Compound	System	Functional	Remark	Result
a-Al$_{2}$O$_{3}$ slab with 7.2 surface OH per nm²	reaction O-[C4H12NSi]* + MoOCl4 → O-MoOCl3* + [C4H12NSi]Cl at a full inhibitor layer of bis(dimethylamino)dimethylsilane (bound by SiMe2(NMe2)2 + H* → SiC4H12N* + C2H7N; 1.8 per nm²), less one molecule per cell,, surface cell area 1.11 nm²	r²SCAN+rVV10	an unconfirmed saddle; one patch of a glass that a learned potential made; other bonds change too; the slab has a lower form	transition-state Si–Cl distance (reacting atoms) 2.17 angstrom; transition-state Mo–O distance (reacting atoms) 1.80 angstrom; transition-state Si–O distance (reacting atoms) 2.07 angstrom; transition-state Mo–Cl distance (reacting atoms) 2.80 angstrom
amorphous SiO2 with 4.1 OH per nm²	reaction O-[C4H12NSi]* + HfCp2Cl2 → O-Hf(C5H5)2Cl* + [C4H12NSi]Cl (HfCp2Cl2 = dichlorobis(cyclopentadienyl)hafnium) at a full inhibitor layer of bis(dimethylamino)dimethylsilane (bound by SiMe2(NMe2)2 + H* → SiC4H12N* + C2H7N; 2.1 per nm²), 1.45 nm² cell	r²SCAN+rVV10	one patch of a glass that a learned potential made; the slab has a lower form	transition-state Si–Cl distance (reacting atoms) 2.31 angstrom; transition-state Hf–O distance (reacting atoms) 2.73 angstrom; transition-state Si–O distance (reacting atoms) 2.25 angstrom; transition-state Hf–Cl distance (reacting atoms) 2.62 angstrom